Computed values

r2SCAN+rVV10 predicts that the etch step (*O)SiF3 + H2(g) → *OH + SiHF3(g) (H2 breaking the last Si-O back bond; once the site has reacted with 2 HF) on amorphous SiO2 with 4.1 OH per nm² (at the Si that starts bonded to F at 1.56, F at 1.57, F at 1.57 and O at 1.60 Å, whose 1.60 Å bond breaks, 1.45 nm² cell) (remark: one patch of a glass that a learned potential made; one site of one small amorphous model; the surface is metastable, as it has a lower form; charges from the smooth valence density) has a transition-state Bader charge q of the reacting silicon atom of 3.23 e and a transition-state Bader charge q of the reacting oxygen atom of -1.54 e.